Y₂InN₃ in #12 by LDA (remark: doubtful: it includes the strain energy of another functional's geometry) => energy relative to the Immm order -2.705 meV/atom
ZrTa2C3 in C2/c by revPBE (remark: doubtful: it includes the strain energy of another functional's geometry) => energy relative to the Immm order 0.168 meV/atom
Pb₃SeTe₂ in #12, ordered C2/m structure by GFN1-xTB (tight binding) => energy relative to the Immm order -11.25 meV/atom
SnGeSi₂O₈ in #65 by PBEsol => energy relative to the Immm order -3.663 meV/atom
Sc₂GaN₃ in #12 by PET-OMAD-S+D3(BJ) (machine-learned potential) => energy relative to the Immm order -5.648 meV/atom
Zr₂NbN₃ in #15 by MACE-MPA-0 (machine-learned potential) => energy relative to the Immm order -2.316 meV/atom
GeSi3O8 in Cmmm by PBE (remark: doubtful: it includes the strain energy of another functional's geometry) => energy relative to the Immm order -2.925 meV/atom
Sc2InN3 in C2/m by PBEsol => energy relative to the Immm order -3.370 meV/atom
YSc₂N₃ in #12 by PBE+rVV10L (remark: doubtful: it includes the strain energy of another functional's geometry) => energy relative to the Immm order -5.007 meV/atom
Hf2TiN3 in C2/m, C2/m order by PET-OMAD-S (machine-learned potential) => energy relative to the Immm order 2.328 meV/atom
Hf3TiO8 in Pmm2 by LAK (remark: doubtful: it includes the strain energy of another functional's geometry) => energy relative to the Immm order 2.674 meV/atom
SiGe₃O₈ in #47 by PW91 (remark: doubtful: it includes the strain energy of another functional's geometry) => energy relative to the Immm order 9.915 meV/atom
Bi₂TaSbO₈ in #47 by r2SCAN => energy relative to the Immm order -18.48 meV/atom
Sn₃SiO₈ in #65 by PBE => energy relative to the Immm order -13.31 meV/atom
Sn₃S₂Se in #15 by PBEsol => energy relative to the Immm order -0.549 meV/atom
Hf₃SiO₈ in #71, ordered Imm2 structure by HSE06 (remark: doubtful: it includes the strain energy of another functional's geometry) => energy relative to the Immm order -0.001 meV/atom